Task: estimate the r2SCAN result for Ga4Bi3SbS8 in R-3m, rhombohedral.
Answer: E_mix (ref. GaBiS2 and GaSbS2, both R-3m) 1.905 meV/atom